{"compound": "MgZnO2", "space_group": "Pmc2_1", "method": "DFT (PBEsol)", "average volume per atom [Å³/atom]": 11.9}